Calculated properties

rhombohedral TaWRu4In2 (space group R-3m), periodic 1/1 multilayer by r2SCAN+rVV10 (remark: doubtful: it includes the strain energy of another functional's geometry) → ΔH_f -0.2 eV atom⁻¹
RuO2 (space group P42/mnm) by RPA@r2SCAN → ΔH_f -1.0 eV atom⁻¹ [observed: formation enthalpy = -305 kJ/mol (tetragonal, 298 K)]
tetragonal Sc3TiNiPt (space group P4/mmm), periodic 1/1 multilayer by TM (remark: doubtful: it includes the strain energy of another functional's geometry) → ΔH_f -0.5 eV atom⁻¹
orthorhombic ZrTa3AlSn (space group Aem2), periodic 1/1 multilayer by r2SCAN → ΔH_f -0.1 eV atom⁻¹